Calculated properties

SOGGA run on tetragonal MgSrSb [I4/mmm], at 2 GPa finished: frequency of the lowest Γ-point optical mode (negative values denote imaginary frequencies) = 67.55 cm-1